First-principles data

Hf2CSn (space group R-3m), neutral C vacancy, 28-atom cell / GGA-PBEsol (remark: doubtful: the average over energy may be far from the value at the Fermi level itself, and can even change the other way) / near-Fermi-level density of states (DOS, window half-width ≈ 0.4 eV) 0.473 states/eV per atom
Na3Ba3As2Bi, (10-10)-oriented film, about 7 Å thick (on the ordered crystal's own axes) / GGA-PBEsol / E_vac − E_CBM 2.1 eV